First-principles data

DFT-r2SCAN gives CdAl<sub>4</sub>As<sub>4</sub>S in No. 8 an enthalpy of formation of -0.67 eV/atom.